substrate-free ZrO2 film 6 cation layers thick, cut parallel to the (110) plane of the tetragonal P42/nmc crystal, Miller indices referred to a 3.6 × 3.6 × 5.2 Å cell, 2 HCl adsorbed per 26 Å² surface cell on each side by r2SCAN+rVV10 (remark: not checked against measurements; it may have no barrier to the lower form; only metastable) → change from the bulk in the spacing between cation layers 1 and 2 (counted from the surface, mean of both faces) -1.0 %, change from the bulk in the spacing between cation layers 2 and 3 (counted from the surface, mean of both faces) 0.7 %, change from the bulk in the spacing between cation layers 3 and 4 (counted from the surface, mean of both faces) 0.2 %
unsupported (011) nanosheet comprising 8 cationic layers of orthorhombic Pca21-Hf0.5Zr0.5O2, bare slab with optimized in-plane lattice, c as the polar axis, Hf planes alternating with Zr planes, areas and positive/negative faces defined as cut by r2SCAN+rVV10 (remark: this method missed its lab check; the film left that phase as it relaxed, and what it became depends on the search) → change from the bulk in the spacing between cation layers 1 and 2 (counted from the polarization's positive face) -38.5 %, change from the bulk in the spacing between cation layers 2 and 3 (counted from the polarization's positive face) 45.1 %, change from the bulk in the spacing between cation layers 3 and 4 (counted from the polarization's positive face) -31.5 %, change from the bulk in the spacing between cation layers 4 and 5 (counted from the polarization's positive face) 41.2 %, change from the bulk in the spacing between cation layers 5 and 6 (counted from the polarization's positive face) -31.5 %, change from the bulk in the spacing between cation layers 6 and 7 (counted from the polarization's positive face) 45.1 %
substrate-free HfO2 film 3 cation layers thick, cut parallel to the (111) plane of the monoclinic P21/c crystal, F substituted for O at 2 F per O, 4 O replaced per 49 Å² on each face by r2SCAN+rVV10 (remark: not checked against measurements) → change from the bulk in the spacing between cation layers 1 and 2 (counted from the surface, mean of both faces) 0.3 %